Simulation summary

[r2SCAN+rVV10] Bi₂Pt₂Ca [P2₁/m, monoclinic]: shortest Pt–Bi distance = 2.74 Å, shortest Ca–Pt distance = 2.96 Å
[r2SCAN+rVV10] SrLa2AlN [P4/mmm]: shortest La–N distance = 2.55 Å, shortest Sr–N distance = 2.59 Å, shortest Sr–Al distance = 3.60 Å
[r2SCAN+rVV10] LaTlRb₂Br₆ [P2₁/c, monoclinic]: shortest La–Br distance = 2.93 Å, shortest Tl–Br distance = 3.23 Å, shortest Rb–Br distance = 3.38 Å
[r2SCAN+rVV10] Hf₃Cu₂Tl₂Se₈ [C2/m, monoclinic]: shortest Cu–Se distance = 2.41 Å, shortest Hf–Se distance = 2.66 Å, shortest Tl–Se distance = 3.27 Å
[r2SCAN] Mg₂₃Sc₆ [Fm-3m, cubic]: distance between nearest magnesium atoms = 2.84 Å, shortest Sc–Mg distance = 3.26 Å
[r2SCAN] Zn₇Rh₃ [C2/m, monoclinic]: shortest Rh–Zn distance = 2.52 Å, distance between nearest zinc atoms = 2.58 Å
[r2SCAN] MoV₄Ti [F-43m, cubic]: distance between nearest vanadium atoms = 2.47 Å, shortest Ti–V distance = 2.91 Å, shortest V–Mo distance = 2.91 Å
[r2SCAN+rVV10] Bi₂Y₂O [C2/m, monoclinic]: shortest Y–O distance = 2.19 Å, distance between nearest bismuth atoms = 3.12 Å
[r2SCAN] RhLaGe [I4₁md, tetragonal]: shortest Rh–Ge distance = 2.45 Å, shortest La–Rh distance = 3.11 Å
[r2SCAN] Cm6ZrO12 [R-3]: shortest Zr–O distance = 2.12 Å, Cm–O nearest-neighbor distance = 2.26 Å
[r2SCAN+rVV10] C₁₇H₁₁N₃ [P-1, triclinic]: shortest C–H distance = 1.08 Å, shortest C–N distance = 1.28 Å, distance between nearest carbon atoms = 1.38 Å
[r2SCAN+rVV10] Pb₂Cs₃Br₉ [P-3m1, trigonal]: shortest Pb–Br distance = 2.73 Å, shortest Cs–Br distance = 3.86 Å
[r2SCAN+rVV10] RuAgBrCl₆ [P1, triclinic]: shortest Ru–Cl distance = 2.26 Å, shortest Br–Cl distance = 2.35 Å, shortest Ag–Cl distance = 2.57 Å
[r2SCAN+rVV10] Sr₃SeS₂ [Immm, orthorhombic]: shortest Sr–S distance = 3.00 Å, shortest Sr–Se distance = 3.05 Å
[r2SCAN] CoZr₂Si₂ [C2/m, monoclinic]: shortest Co–Si distance = 2.26 Å, shortest Zr–Si distance = 2.70 Å
[r2SCAN] PaLi₃O₄ [I4/mmm, tetragonal]: shortest Pa–O distance = 2.04 Å, shortest Li–O distance = 2.10 Å